Calculated properties

Formula & Symmetry & Case & Method & Remark & Result \\
\hline
protonolysis reaction NbI$_{5}$ + HN(CH$_{3}$)$_{2}$ → Nb(N(CH$_{3}$)$_{2}$)I4 + HI in the gas phase & - & - & transition-state theory with Eckart tunneling on PBE0-D3(BJ)//ωB97X-D3(BJ) & the same calculation in ωB97M-V missed its lab check on rates; one step's saddle wasn't found in DFT & decadic logarithm of the reaction rate constant in cm³ per molecule per second at 100 °C in the high-pressure limit -15.7; decadic logarithm of the reaction rate constant in cm³ per molecule per second at 200 °C in the high-pressure limit -15.5; decadic logarithm of the reaction rate constant in cm³ per molecule per second at 300 °C in the high-pressure limit -15.3; decadic logarithm of the reaction rate constant in cm³ per molecule per second at 400 °C in the high-pressure limit -15.1 \\
wurtzite GaN & No. 186 & calcium-silicon pair (Ca$_\text{Ga}$–Si$_\text{Ga}$), M$_{tot}$ = 1 μ_B at q = +1, M$_{tot}$ = 0 μ_B at q = 0 & DFT-HSE06 & from an extrapolated curve; such barriers missed their lab check, and real ones can be far lower & Marcus barrier for hole capture in charge state 0 0.05 eV \\
O_i in the interfacial region of SiO$_{2}$ on Si(111) & - & d = 0.7 Å into Si from interface 1, 2-fold Si coordination for q = 0, 2-fold for q = -2 & TASK & one site in one model; its rebonding leaves an atom further out short of a bond; the same calculation in HSE06 missed its lab check & U_eff (q = -1) -2.38 eV \\
gas-phase oxidative addition Ru(PhEt) + H2S → RuH(PhEt)(SH) & - & PhEt: ethylbenzene & ωB97X-D3(BJ) & - & sulfur–hydrogen distance across the broken bond in the product 2.66 Å; Mayer bond order of the broken S-H bond in the product 0.05; newly formed Ru–S bond distance in the product 2.23 Å; Mayer's bond order for the new ruthenium-sulfur bond in the reaction product 1.14; newly formed Ru–H bond distance in the product 1.61 Å; Mayer's bond order for the new ruthenium-hydrogen bond in the reaction product 0.90 \\
bare β-Mo2N(001) & - & etch step CF4(g) → CF3 (on 3 Mo) + F (on 1 Mo) (CF4 breaking its C-F bond), 1.44 nm² cell & r2SCAN+rVV10 & not checked against measurements; its electronic state is in doubt; r2SCAN+rVV10's magnetism here may be an artefact; the surface is metastable, as it has a lower form & activation energy from the adsorbed state 0.99 eV; transition-state energy relative to the separated reactants 0.69 eV; reverse activation energy 3.39 eV; overall activation energy, taken as the largest climb from any state to a later one 0.99 eV \\
amorphous Ga-Zn oxide (Ga:Zn = 5:1) & - & O atom (neighbours Ga at 1.91 Å (which has 5 O), Ga at 1.92 Å (5 O), Zn at 2.02 Å (5 O); 2.94 Å from the defect) at an O vacancy (charge 0; the missing O was bonded to 2 Ga and 2 Zn; nearest metals Ga at 1.5 Å, Ga at 1.7 Å, Zn at 2.5 Å, Zn at 2.6 Å and Ga at 3.3 Å), 1 eV broadening, energy scale calibrated to ZnO's measured peak & r2SCAN with half a core hole & not checked against measurements; a learned potential made the glass & peak absorption cross section at the oxygen K edge (1st peak out of 3) 1.28 Mb; oxygen K-edge photoabsorption cross section at peak 2 of 3 0.76 Mb; O K-edge NEXAFS cross section at the 3rd of 3 maxima 0.98 Mb \\
the aqueous cleavage of the Sc-O bond of ScCl2(H2O)-OSc(OH)2(H2O) (a cluster model of Sc2O3) by HF2⁻ & - & 3 further explicit waters, etchant at 1 mol/L, an alternative to the lowest path found, a path on which the metal first binds the new group & r2SCAN-D4/SMD//B3LYP-D4 & this method missed its lab check; the metal has fewer neighbors than in many solids, so may react far more easily than its film; the metal may hold too few waters; ωB97M-V's barriers on metals are below measured ones; forms with a further bridge, which can be much lower, were left out & ΔG‡(25 °C, largest rise from reactants or any earlier minimum) 47.1 kJ/mol \\
SnS-type Janus monolayer SnGeS$_{2}$ having Ge–S atoms on the top face and Sn–S atoms on the bottom face & - & initialized with a polar distortion and relaxed & DFT-PBEsol & not checked against measurements & effective charge per metal atom averaged over the polar displacement 4.6 e \\
monoclinic HfO$_{2}$(001) hydroxylated to 7.6 bridged OH groups/nm² & - & Cl atom (bonded to B, and to Hf of the surface) of intact adsorbed BCl3, θ = 0.95 nm⁻² & HSE06 ΔSCF on r2SCAN+rVV10 geometries & not checked against measurements & Cl 2p3/2 binding energy shift relative to Cl bonded to B in gas-phase BCl$_{3}$ -2.49 eV \\
adsorbed Mo monomer on two Mo monolayers grown pseudomorphically on Ru(0001) & - & - & r2SCAN+rVV10 & this method missed its lab check on metal adatoms; the adatom is partly embedded, or the surface buckles under it; the added element's arrangement is assumed & adsorption energy relative to the free atom (negative = bound) -4.558 eV \\
product-complex minimum on the gas-phase potential energy surface for the protolysis SiF$_{2}$(NH$_{2}$)$_{2}$ + NH$_{3}$ → SiF(NH$_{2}$)$_{3}$ + HF & - & in the singlet electronic state & ωB97X-D3(BJ) & - & interatomic distance R(Si-F) for the bond cleaved during the reaction 3.42 Å; Si–F Mayer BO (bond cleaved in the reaction) 0.02; interatomic distance R(H-N) for the bond cleaved during the reaction 1.66 Å; H–N Mayer BO (bond cleaved in the reaction) 0.16; Si–N distance (bond formed in the reaction) 1.75 Å; MBO of the Si–N bond that forms in the reaction 1.06 \\
AlHF$_{2}$ on the mixed aluminum/ruthenium-terminated RuAl (110) surface & - & - & RPBE//rev-vdW-DF2 & the same calculation in rev-vdW-DF2 missed its lab check on binding energies & harmonic Gibbs free energy of adsorption at 10 Pa and 200 °C -0.82 eV; harmonic Gibbs free energy of adsorption at 10 Pa and 300 °C -0.57 eV; harmonic Gibbs free energy of adsorption at 10 Pa and 400 °C -0.31 eV \\
rhombohedral perovskite AlLaO$_{3}$ & - & hafnium-nitrogen pair (Hf$_\text{Al}$–N$_\text{O}$), charge +2, atom: N with 1 O at 1.55 Å, 1 Al at 1.91 Å, 1 Hf at 2.13 Å and 4 La at 2.48 to 3.31 Å, part of the defect & HSE06 ΔSCF on r2SCAN geometries & such values missed their lab check & ΔE$_{B}$(N 1s) relative to N_O (q = -1) 3.81 eV \\
rutile SnO2 & P42/mnm & Cd on Sn's site, in its lowest form at each charge & DFT-HSE06 & the supercell may bias an open shell's anisotropy; not checked against measurements & formation energy shift per percent of tensile biaxial (001) strain, q = -1, at E$_{F}$ = E$_{V}$ -105 meV/%; dE^f/dε under [100] uniaxial tension, charge state -1, E$_{F}$ = E$_{V}$ -22 meV/% \\
gaseous TiCpH2 & - & name: (cyclopentadienyl)dihydridotitanium & G0W0@ωB97X-D3(BJ)//ωB97X-D3(BJ) & not checked against measurements & binding energy of occupied level 13 counted down from the HOMO, degenerate levels counted once 23.0 eV; binding energy of occupied level 14 counted down from the HOMO, degenerate levels counted once 27.5 eV \\
layer of SiO$_{2}$ on top of Si$_{3}$N$_{4}$ & - & added Si atom (bonded to 4 N at 1.71 to 1.80 Å; 6.8 Å into the amorphous Si3N4 from the interface) at interstitial Si (charge +2; 6.8 Å into the amorphous Si3N4 from the interface) in a stack & r2SCAN ΔSCF on HSE06 geometries & atoms' shifts narrowly missed their lab check; one small model of the interface; includes a wider rearrangement of the stack; a bond of the stack has broken; the frozen core made Si's shifts 12% too large in test molecules; not converged with the cell's size & Si 2p chemical shift from the average binding energy in the bulk-like region of the amorphous Si$_{3}$N$_{4}$ in the absence of the defect 1.06 eV \\